Formula	Symmetry	Method	Density of states N(E) averaged over approximately E_F ± 0.2 eV [states/eV per atom]
Co₂WY₂	Immm	vdW-DF-cx	0.881
Pd4CuIn	F-43m	LDA (VWN)	0.619